Computed values

* CH3CNC* → CH2CNC* + H* on Rh(111): r2SCAN+rVV10//rev-vdW-DF2 (remark: the same calculation in rev-vdW-DF2 missed its lab check; the slab's lower magnetic state isn't used) activation barrier from the adsorbed reactant 0.48 eV
* gas-phase ion-pair formation e⁻ + MoO2Et → Mo(O)Et⁺ (rearranged) + O⁻ + e⁻: ωB97M-V//ωB97X-D3(BJ) (remark: not checked against measurements; unsure, as CCSD(T) disagrees; a ground state's spin is unsure) thermochemical threshold energy at 0 K 12.21 eV
* copper dialuminide (CuAl2) (I4/mcm), free-standing (110) slab, 0.57 nm thick,, 5-layer slab, Al-terminated on both sides, outermost Al–Al interlayer spacing 1.35 Å before relaxation, ordered O adlayer on the top surface at 4.9 atoms/nm², transport along [001] at 300 K: PBEsol on rescaled r2SCAN geometries (remark: not checked against measurements) ballistic conductance per width (Fermi level shifted by -0.2 eV) 2.31 G₀/nm, ballistic conductance per width (Fermi level shifted by -0.1 eV) 2.59 G₀/nm, ballistic conductance per width (Fermi level shifted by +0.1 eV) 3.99 G₀/nm, ballistic conductance per width (Fermi level shifted by +0.2 eV) 4.68 G₀/nm
* single tungsten adatom on Mo(110) whose surface layer is a quarter Co: GGA-PBEsol (remark: the added element's arrangement is assumed) distance to the nearest Mo atom (at the easiest hop's saddle) 2.30 Å, height above the clean surface's outermost atom (at the easiest hop's saddle) 1.79 Å, Bader charge (at the easiest hop's saddle) -0.11 e, magnitude of its Hirshfeld spin moment (at the easiest hop's saddle) 0.03 μB
* InGaZnO4 (amorphous), O atom (bonded to 1 In and 2 Ga; 2.93 Å from the defect) at interstitial H (charge -1; as a hydroxyl; nearest metals Zn at 2.6 Å, Zn at 2.7 Å, In at 2.7 Å, Ga at 3.1 Å and Ga at 3.3 Å): HSE06 on r2SCAN geometries (remark: such values missed their lab check; a learned potential made the glass; metals trap two of the electrons, and in HSE06 such forms are almost never as stable as charge +1; includes a lasting rearrangement of the glass) quadrupole coupling C_Q of ¹⁷O 3.57 MHz
* InAs (space group F-43m) doped with Be to 1.1×10²¹ cm⁻³ (6.25% substitution of In), periodically repeated neutral impurity, at the pure host's r2SCAN+rVV10 lattice constants, SOC not included: r²SCAN (remark: not checked against measurements) band velocity relative to the undoped band's (corrected for the array's band folding, at the Fermi surface) 0.96, spectral weight kept by the unfolded band (at the Fermi surface) 96 %, share of the band on Be (at the Fermi surface) 0.8 %, share of the band on the replaced atom before doping (at the Fermi surface) 1.7 %
* wurtzite AlN alloyed with Lu at 33.3% of the cation sites, unstressed, one Al32Lu16N48 SQS, uniform polarity inversion across the flat-layer hexagonal state: LDA (remark: not checked against measurements) switching barrier 126.9 meV per formula unit, energy of the reversed state relative to the start, with the dopants left in place 1.9 meV per formula unit, spontaneous polarization (half the charge switched along c) 109.4 μC/cm²
* uncovered (110) face of tungsten, Cl atom (bonded to 3 W of the surface) of adsorbed atomic Cl, coverage 0.88 × 10¹⁴ cm⁻²: r2SCAN ΔSCF on r2SCAN+rVV10 geometries (remark: its lab check passed, but had no case like this) core-level Cl 2p3/2 binding energy (from the Fermi level, calibrated to one measured line) 199.58 eV
* zinc-blende gallium(III) arsenide (F-43m), (As(Ga)–V(Ga)) defect complex, minimum-energy configuration at every charge state: HSE lowest principal value of the elastic dipole (positive if it expands the crystal) (charge -2, Fermi level at the valence band top) -5.6 eV, middle principal value of the elastic dipole (positive if it expands the crystal) (charge -2, Fermi level at the valence band top) -4.5 eV, highest principal value of the elastic dipole (positive if it expands the crystal) (charge -2, Fermi level at the valence band top) -3.7 eV
* unsupported (100) nanosheet comprising 6 cationic layers of m-HfO2 (P21/c), biaxial strain ε = +3%, bare surfaces: r2SCAN+rVV10 (remark: not checked against measurements; the k-mesh can miss a band edge) ionisation energy (mean of both faces) 7.59 eV, electron affinity (mean of both faces) 3.50 eV, computed band gap (counting any surface states) 4.10 eV
* gas-phase ligand exchange Mo(CH2CHCH2)Cp(CO)2 + AlCl3 → Mo(CH2CHCH2)Cl(CO)2 + AlCpCl2: r2SCAN-D4//ωB97X-D3(BJ) (remark: not checked against measurements) transition-state enthalpy at 298 K (relative to the separated reactants, singlet path, step 1 of 2) 24.5 kJ/mol
* amorphous 4:1:1 indium-gallium-zinc oxide, In atom (bonded to 5 O; to 6 O without the defect; 3.98 Å from the defect) at an O vacancy holding two H (charge +2; as one H on metal and a hydroxyl; the missing O was bonded to 3 In and 1 Ga; nearest metals In at 2.2 Å, In at 2.2 Å, In at 2.3 Å, Ga at 2.4 Å and In at 3.1 Å): r²SCAN (remark: not checked against measurements; a learned potential made the glass; without the cell's charged background, about 0.2 eV higher per unit of positive charge; with the core hole its sign may differ) initial-state In 1s binding-energy shift (relative to its element's mean in the defect-free film) 0.19 eV, initial-state In 1s binding-energy shift (relative to the same atom without the defect) 0.10 eV
* 4-formula-unit SrTiO3 perovskite supercell with 1 Hf substituted for Ti, monodomain P1 phase in a (110) film, misfit strain um = 0%, pseudocubic axes a ≤ b, constant-strain conditions, T = 0 K: r2SCAN+rVV10 with PBEsol's Born charges and ε∞ (remark: this method missed its lab check; for one orientation of the dopants; seems to include a switch that may be irreversible; the cell is polar, so this may be a frozen ferroelectric's response; r2SCAN+rVV10 missed a lab check of how strain shifts anatase's soft mode; omits the quantum motion that keeps real SrTiO3 non-polar) polarization induced by 1 MV/cm (normal to the film, in the softer sense) 30.22 μC/cm², energy density stored at 1 MV/cm (normal to the film, in the softer sense) 5.92 J/cm³
* amorphous In-Zn-O with In:Zn = 2:1, O atom (bonded to 2 In and 1 Zn at 1.99 to 2.15 Å), sample 1, generated by quenching, no defect introduced: LAK on r2SCAN geometries (remark: such values missed their lab check; a learned potential made the glass) quadrupole coupling C_Q of ¹⁷O 5.08 MHz
* (111) CdF2, reaction Cd* + F* + HCl(g) → CdCl* + HF(g) at a top Cd atom (originally bonded to 7 F), cell area 1.50 nm²: r2SCAN+rVV10 (remark: not checked against measurements) reaction energy of the ligand's uptake -0.76 eV
* initially bare Ni(111), after adsorbing 1.6 Cl per nm², removal of one surface atom as Ni(g), 0.62 nm² cell: r2SCAN+rVV10 (remark: not checked against measurements; an upper bound; its electronic state is in doubt) removal energy (at the easiest site found, with any ligands taken from the surface) 5.98 eV